| Formula | System | Method | Remark | Most stable charge state over the full Si bandgap [e] |
|---|---|---|---|---|
| N on Si's site with added H near the interface of nitrided SiO2 on Si(001) | 7.6 Å deep in Si, measured from interface 1 | r2SCAN | one site in one model; shallow levels aren't counted; the passivant doesn't stay bonded at the defect | 0.00 |